DFT results

Within hybrid DFT (HSE06), KInO2 (P6_3/mmc, hexagonal) is found to have a calculated energy gap of 3.7 eV.
Within r2SCAN+rVV10, Zn2(NH2)F3 (Cm, monoclinic) is found to have a mean atomic volume of 11 Å³/atom.